According to scalar-relativistic r²SCAN, a single gas-phase pair of neutral Be and Tl atoms (lowest state identified, atoms colliding head-on, vs. initial relative kinetic energy) (remark: not checked against measurements) has a distance of closest approach (at 1000 eV) of 0.4034 Å and a distance of closest approach (at 3000 eV) of 0.2579 Å. At the scalar-relativistic Hartree-Fock level, a single gas-phase pair of neutral Fe and Sr atoms (lowest state identified, atoms colliding head-on, vs. initial relative kinetic energy) (remark: not checked against measurements) shows a distance of closest approach (at 3000 eV) of 0.4035 Å. At the scalar-relativistic MP2 level, a single gas-phase pair of neutral C and Sr atoms (lowest state identified, atoms colliding head-on, vs. initial relative kinetic energy) (remark: not checked against measurements) shows a distance of closest approach (at 1 eV) of 1.708 Å, a distance of closest approach (at 3 eV) of 1.522 Å, a distance of closest approach (at 10 eV) of 1.288 Å, a distance of closest approach (at 30 eV) of 1.064 Å, a distance of closest approach (at 100 eV) of 0.825 Å and a distance of closest approach (at 300 eV) of 0.602 Å. According to scalar-relativistic PBE0, an isolated pair of neutral Y and Au atoms (lowest electronic state found, head-on collision, by centre-of-mass energy) (remark: not checked against measurements) has a distance of closest approach (at 1000 eV) of 0.722 Å and a distance of closest approach (at 3000 eV) of 0.527 Å. According to scalar-relativistic LDA, a single gas-phase pair of neutral Se and Rb atoms (lowest state identified, atoms colliding head-on, vs. initial relative kinetic energy) (remark: not checked against measurements) has a distance of closest approach (at 1 eV) of 2.022 Å, a distance of closest approach (at 3 eV) of 1.909 Å, a distance of closest approach (at 10 eV) of 1.687 Å, a distance of closest approach (at 30 eV) of 1.417 Å, a distance of closest approach (at 100 eV) of 1.119 Å and a distance of closest approach (at 300 eV) of 0.852 Å. At the scalar-relativistic CCSD(T) level, a single gas-phase pair of neutral O and K atoms (lowest state identified, atoms colliding head-on, vs. initial relative kinetic energy) (remark: not checked against measurements) shows a distance of closest approach (at 1 eV) of 1.531 Å, a distance of closest approach (at 3 eV) of 1.422 Å, a distance of closest approach (at 10 eV) of 1.195 Å, a distance of closest approach (at 30 eV) of 0.969 Å, a distance of closest approach (at 100 eV) of 0.749 Å and a distance of closest approach (at 300 eV) of 0.559 Å. According to scalar-relativistic MP2, an isolated pair of neutral Rh and Re atoms (lowest electronic state found, head-on collision, by centre-of-mass energy) (remark: not checked against measurements; lacks spin-orbit coupling, which matters here) has a distance of closest approach (at 30 eV) of 1.386 Å and a distance of closest approach (at 100 eV) of 1.168 Å. According to scalar-relativistic MP2, a single gas-phase pair of neutral Cu and W atoms (lowest state identified, atoms colliding head-on, vs. initial relative kinetic energy) (remark: not checked against measurements; lacks spin-orbit coupling, which matters here) has a distance of closest approach (at 10 eV) of 1.531 Å and a distance of closest approach (at 30 eV) of 1.315 Å. At the scalar-relativistic PBE0 level, a single gas-phase pair of neutral Rh and Pt atoms (lowest state identified, atoms colliding head-on, vs. initial relative kinetic energy) (remark: not checked against measurements) shows a distance of closest approach (at 300 eV) of 0.966 Å, a distance of closest approach (at 1000 eV) of 0.736 Å and a distance of closest approach (at 3000 eV) of 0.541 Å. At the scalar-relativistic ωB97M-V level, an isolated pair of neutral F and Rb atoms (lowest electronic state found, head-on collision, by centre-of-mass energy) (remark: not checked against measurements) shows a distance of closest approach (at 1000 eV) of 0.4398 Å and a distance of closest approach (at 3000 eV) of 0.287 Å. At the scalar-relativistic MP2 level, an isolated pair of neutral B and Ca atoms (lowest electronic state found, head-on collision, by centre-of-mass energy) (remark: not checked against measurements) shows a distance of closest approach (at 1 eV) of 1.859 Å, a distance of closest approach (at 3 eV) of 1.644 Å, a distance of closest approach (at 10 eV) of 1.257 Å, a distance of closest approach (at 30 eV) of 0.976 Å, a distance of closest approach (at 100 eV) of 0.726 Å and a distance of closest approach (at 300 eV) of 0.4943 Å. According to scalar-relativistic CCSD(T), an isolated pair of neutral B and Tc atoms (lowest electronic state found, head-on collision, by centre-of-mass energy) (remark: not checked against measurements) has a distance of closest approach (at 1 eV) of 1.348 Å, a distance of closest approach (at 3 eV) of 1.293 Å, a distance of closest approach (at 10 eV) of 1.173 Å, a distance of closest approach (at 30 eV) of 1.009 Å, a distance of closest approach (at 100 eV) of 0.786 Å and a distance of closest approach (at 300 eV) of 0.578 Å. At the scalar-relativistic LDA level, a single gas-phase pair of neutral He and Ag atoms (lowest state identified, atoms colliding head-on, vs. initial relative kinetic energy) (remark: not checked against measurements) shows a distance of closest approach (at 1000 eV) of 0.2752 Å and a distance of closest approach (at 3000 eV) of 0.1552 Å. According to scalar-relativistic Hartree-Fock, a single gas-phase pair of neutral Ne and P atoms (lowest state identified, atoms colliding head-on, vs. initial relative kinetic energy) (remark: not checked against measurements) has a distance of closest approach (at 1000 eV) of 0.350 Å and a distance of closest approach (at 3000 eV) of 0.2148 Å. According to scalar-relativistic r²SCAN, an isolated pair of neutral Nb and W atoms (lowest electronic state found, head-on collision, by centre-of-mass energy) (remark: not checked against measurements) has a distance of closest approach (at 300 eV) of 0.935 Å, a distance of closest approach (at 1000 eV) of 0.706 Å and a distance of closest approach (at 3000 eV) of 0.521 Å. According to scalar-relativistic Hartree-Fock, a single gas-phase pair of neutral Se and Te atoms (lowest state identified, atoms colliding head-on, vs. initial relative kinetic energy) (remark: not checked against measurements) has a distance of closest approach (at 1000 eV) of 0.675 Å and a distance of closest approach (at 3000 eV) of 0.4747 Å. According to scalar-relativistic LDA, a single gas-phase pair of neutral Pd and W atoms (lowest state identified, atoms colliding head-on, vs. initial relative kinetic energy) (remark: not checked against measurements) has a distance of closest approach (at 300 eV) of 0.950 Å, a distance of closest approach (at 1000 eV) of 0.724 Å and a distance of closest approach (at 3000 eV) of 0.533 Å. According to scalar-relativistic PBE0, a single gas-phase pair of neutral Si and Hf atoms (lowest state identified, atoms colliding head-on, vs. initial relative kinetic energy) (remark: not checked against measurements; lacks spin-orbit coupling, which matters here) has a distance of closest approach (at 1 eV) of 1.808 Å, a distance of closest approach (at 3 eV) of 1.721 Å, a distance of closest approach (at 10 eV) of 1.538 Å, a distance of closest approach (at 30 eV) of 1.305 Å and a distance of closest approach (at 100 eV) of 1.036 Å. At the scalar-relativistic Hartree-Fock level, a single gas-phase pair of neutral Be and N atoms (lowest state identified, atoms colliding head-on, vs. initial relative kinetic energy) (remark: not checked against measurements) shows a distance of closest approach (at 1 eV) of 1.250 Å, a distance of closest approach (at 3 eV) of 1.151 Å, a distance of closest approach (at 10 eV) of 0.951 Å, a distance of closest approach (at 30 eV) of 0.749 Å, a distance of closest approach (at 100 eV) of 0.478 Å and a distance of closest approach (at 300 eV) of 0.3061 Å. According to scalar-relativistic ωB97M-V, a single gas-phase pair of neutral V and Co atoms (lowest state identified, atoms colliding head-on, vs. initial relative kinetic energy) (remark: not checked against measurements) has a distance of closest approach (at 1 eV) of 1.584 Å, a distance of closest approach (at 3 eV) of 1.443 Å, a distance of closest approach (at 10 eV) of 1.277 Å, a distance of closest approach (at 30 eV) of 1.105 Å, a distance of closest approach (at 100 eV) of 0.891 Å and a distance of closest approach (at 300 eV) of 0.694 Å. According to scalar-relativistic r²SCAN, a single gas-phase pair of neutral Kr and Hf atoms (lowest state identified, atoms colliding head-on, vs. initial relative kinetic energy) (remark: not checked against measurements) has a distance of closest approach (at 300 eV) of 0.925 Å, a distance of closest approach (at 1000 eV) of 0.680 Å and a distance of closest approach (at 3000 eV) of 0.503 Å. At the scalar-relativistic Hartree-Fock level, a single gas-phase pair of neutral Sn and Xe atoms (lowest state identified, atoms colliding head-on, vs. initial relative kinetic energy) (remark: not checked against measurements) shows a distance of closest approach (at 1000 eV) of 0.747 Å and a distance of closest approach (at 3000 eV) of 0.535 Å. According to scalar-relativistic PBE0, an isolated pair of neutral Hf and Ir atoms (lowest electronic state found, head-on collision, by centre-of-mass energy) (remark: not checked against measurements) has a distance of closest approach (at 300 eV) of 0.980 Å, a distance of closest approach (at 1000 eV) of 0.759 Å and a distance of closest approach (at 3000 eV) of 0.578 Å. At the scalar-relativistic r²SCAN level, a single gas-phase pair of neutral Cr and Ru atoms (lowest state identified, atoms colliding head-on, vs. initial relative kinetic energy) (remark: not checked against measurements) shows a distance of closest approach (at 1000 eV) of 0.595 Å and a distance of closest approach (at 3000 eV) of 0.413 Å.